DFT results

1. wurtzite GaN in P63mc, F on N's site next to a vacancy of Ga, charge 0, spin 1/2, about C1 symmetry, nucleus: Ga with 4 N at 1.94 to 1.95 Å, 4.74 Å from the atom with the most spin: r2SCAN on HSE06 geometries (remark: rough, as it's sensitive to the k-mesh; the isotropic part lacks core polarization; in a test radical the isotropic part was over 25% off the all-electron value) isotropic ⁶⁹Ga hyperfine coupling a 6.13 MHz, axial ⁶⁹Ga hyperfine coupling b (A∥ = a + 2b) 1.80 MHz
2. abstraction reaction SiH(CH3)3 + H → Si(CH3)3 + H2 in the gas phase: transition-state theory with Eckart tunneling on r2SCAN-D4//ωB97X-D3(BJ) (remark: a lower saddle may exist) log10 of the rate constant in cm³ molecule⁻¹ s⁻¹ (100 °C, high-pressure limit) -8.9, log10 of the rate constant in cm³ molecule⁻¹ s⁻¹ (200 °C, high-pressure limit) -9.1, log10 of the rate constant in cm³ molecule⁻¹ s⁻¹ (300 °C, high-pressure limit) -9.2, log10 of the rate constant in cm³ molecule⁻¹ s⁻¹ (400 °C, high-pressure limit) -9.3
3. monoclinic HfO2 in P21/c, Mg on Hf's site next to interstitial H, charge -1, C1 symmetry: PBEsol at r2SCAN's lattice bond length H-O (at the defect) 1.023 Å, distance H···O (to the nearest acceptor that the defect's H faces) 1.618 Å
4. W in place of one Mo atom 2.4 Å below the Si-terminated hexagonal MoSi2(10-11) surface: rev-vdW-DF2 height of W above the clean surface's top atoms -2.37 Å, displacement of W from the lattice site 0.00 Å, distance from W to the nearest Si 2.51 Å, Bader charge of W 0.11 e, largest displacement of a host atom 0.02 Å